Computed values

compound & space group & case & functional & remark & result \\
\hline
h-BN & - & Mg$_{B}$ defect, at the measured lattice, charge 0, spin 1/2, about C1 symmetry, nucleus: N with 3 B at 1.44 to 1.45 Å, 2.4 Å from the atom with the most spin, mean of 2 alike & r2SCAN on HSE06 geometries & the sign means little, as η is near 1 & quadrupole coupling eQVzz/h of ¹⁴N -0.19 MHz \\
wurtzite GaN & P63mc & Cd on Ga's site next to a vacancy of N, charge +1, spin 1/2, about Cs symmetry, nucleus: N with 4 Ga at 1.90 to 1.97 Å, 3.65 Å from the atom with the most spin, mean of 2 alike & r2SCAN on HSE06 geometries & this charge is never the stable one & quadrupole coupling eQVzz/h of ¹⁴N 0.69 MHz; net spin on the atom (in its Voronoi cell) 0.031 electrons \\
AlN & - & nearest-neighbor Hf$_{Al}$–Ge$_{Al}$ pair, charge -1, spin 1/2, about Cs symmetry, nucleus: N with 3 Al at 1.86 to 1.89 Å and 1 Hf at 2.11 Å, 2.11 Å from the atom with the most spin, mean of 2 alike & r2SCAN on HSE06 geometries & - & quadrupole coupling eQVzz/h of ¹⁴N -0.82 MHz; net spin on the atom (in its Voronoi cell) 0.044 electrons \\
rutile SnO$_{2}$ & - & nearest-neighbor Sb$_{Sn}$–N$_{O}$ pair, charge +1, spin 1/2, about Cs symmetry, nucleus: N with 1 Sb at 2.07 Å and 2 Sn at 2.14 Å, part of the defect and with the most spin & r2SCAN on HSE06 geometries & - & quadrupole coupling eQVzz/h of ¹⁴N 3.86 MHz; net spin on the atom (in its Voronoi cell) 0.910 electrons \\
sinoite (Si$_{2}$N$_{2}$O) & - & Sc$_{Si}$ defect, charge 0, spin 1/2, about C1 symmetry, nucleus: N with 3 Si at 1.72 to 1.73 Å, 2.76 Å from the atom with the most spin & r2SCAN on HSE06 geometries & - & quadrupole coupling eQVzz/h of ¹⁴N -1.69 MHz; net spin on the atom (in its Voronoi cell) 0.053 electrons \\